First-principles data

| compound | symmetry | case | theory | remark | result |
|---|---|---|---|---|---|
| PdMg3 | Pm-3m, cubic | (111) facet, film 4.8 angstroms in thickness | DFT (LDA) | doubtful | D(E) averaged from about 0.2 eV below to about 0.2 eV above EF 0.513 states/eV per atom |
| GeSe2 | P-3m1 | sheet, 1 layer | PBE+D3(BJ) | - | D(E) averaged from about 0.2 eV below to about 0.2 eV above EF 0.297 states/eV per atom |
| PdNiSi2 | Pmm2, orthorhombic | (110) facet, film 11.4 angstroms in thickness | DFT (LDA) | - | D(E) averaged from about 0.2 eV below to about 0.2 eV above EF 0.244 states/eV per atom |
| TiBr3 | P-1, triclinic | - | DFT (LDA) | - | D(E) averaged from about 0.2 eV below to about 0.2 eV above EF 0.608 states/eV per atom; spin polarization P close to the Fermi level 99.39 %; largest atomic spin magnetic moment 1.060 μ_B |
| HfNb2CN2 | Immm, orthorhombic | - | DFT-PBEsol | - | D(E) averaged from about 0.2 eV below to about 0.2 eV above EF 0.407 states/eV per atom |
| NiPtGeSi | Pmn2_1, orthorhombic | - | DFT-PBE | - | D(E) averaged from about 0.2 eV below to about 0.2 eV above EF 0.305 states/eV per atom; Hill-averaged shear modulus GH 58.60 GPa; E_Hill 154.7 GPa; Poisson's ratio (Voigt–Reuss–Hill average) 0.320; longitudinal sound velocity vl (polycrystalline) 4.719 km/s; transverse elastic wave velocity in the polycrystal 2.427 km/s |
| Ti2CN | P-3m1, trigonal | - | DFT-PBE | - | D(E) averaged from about 0.2 eV below to about 0.2 eV above EF 0.423 states/eV per atom; average Fermi velocity 3.750 10⁵ m/s |
| PdNiGeSi | Pmc2_1, orthorhombic | (010) facet, film 17.8 angstroms in thickness | DFT-PBEsol | - | D(E) averaged from about 0.2 eV below to about 0.2 eV above EF 0.403 states/eV per atom |
| Fe2AsCl | P4mm, tetragonal | - | DFT (LDA) | - | D(E) averaged from about 0.2 eV below to about 0.2 eV above EF 0.526 states/eV per atom; average Fermi velocity 2.803 10⁵ m/s; spin polarization P close to the Fermi level 12.87 %; largest atomic spin magnetic moment 2.210 μ_B |
| RuCoCuAl3 | Amm2, orthorhombic | (010) facet, film 4.1 angstroms in thickness | DFT-PBE | - | D(E) averaged from about 0.2 eV below to about 0.2 eV above EF 0.825 states/eV per atom; spin polarization P close to the Fermi level -8.84 % |
| TaWC2 | C2/m | (010) surface, 6.2 Å film | DFT-PBEsol | - | D(E) averaged from about 0.2 eV below to about 0.2 eV above EF 0.523 states/eV per atom |
| Ni | Fm-3m, cubic | (001) facet, film 8.8 angstroms in thickness | DFT-PBEsol | - | D(E) averaged from about 0.2 eV below to about 0.2 eV above EF 1.757 states/eV per atom; spin polarization P close to the Fermi level -79.99 %; largest atomic spin magnetic moment 0.781 μ_B |
| LaFeSi | P4/nmm, tetragonal | (100) facet, film 6.1 angstroms in thickness | vdW-DF-C09 | - | D(E) averaged from about 0.2 eV below to about 0.2 eV above EF 1.020 states/eV per atom; spin polarization P close to the Fermi level -33.67 %; largest atomic spin magnetic moment 1.296 μ_B |
| HfTaSe4 | P2/m | - | DFT-PBEsol | - | D(E) averaged from about 0.2 eV below to about 0.2 eV above EF 0.350 states/eV per atom |
| 1T-TiSe2 | - | two-dimensional crystal, 1L | r2SCAN+D3(BJ)-ATM | - | D(E) averaged from about 0.2 eV below to about 0.2 eV above EF 0.190 states/eV per atom |
| rock-salt InN | Fm-3m | (110) surface, 9.8 Å film | DFT-PBEsol | - | D(E) averaged from about 0.2 eV below to about 0.2 eV above EF 0.142 states/eV per atom |